Calculated properties

crystal, space group, functional, result
VMoS₂Te₂, R3m, rev-vdW-DF2, net magnetization 0.1 μB/atom
VPd₅Si, P4/mmm, r²SCAN, K0 182 GPa
TiTaCo₄Pt₂, Pmm2, PET-OMat-S (machine-learned potential), min. optical phonon freq. at Γ (imag. as negative) 101.4 cm⁻¹
ordered TaZrS₃Te₀.₅Se₀.₅, Cm, HSE, calculated electronic band gap 0.0 eV